{"compound": "Ca2Pd3GaSi4(100) slab", "space_group": "P-4m2", "system": "terminated by CaPdGaSi2 over CaPd2Si2", "method": "r2SCAN", "work function [eV]": 4.09}
{"compound": "UPdSn(0001) slab", "space_group": "P63/mmc", "system": "terminated by PdSn over U", "method": "r2SCAN", "work function [eV]": 4.60}